DFT results

- IrPd2 (I4/mmm), on the lattice of CoPd2: PBEsol θD from the mean sound velocity 400.8 K